Computed values

the product complex of the gas-phase ligand exchange MoF5 + Zn(C2H5)2 → Mo(C2H5)F4 + Zn(C2H5)F, doublet by ωB97X-D3(BJ) => bond order (Mayer) of the longer extra fluorine–zinc bond joining the two reactants 0.18, net Hirshfeld charge on the first reactant moiety -0.33 e, net spin population on the first reactant fragment 1.00